{"formula": "Pt2S3", "sg": "C2/m, #12", "case": "element: S", "xc": "r2SCAN+D4", "surface V_S formation energy [eV]": 1.12}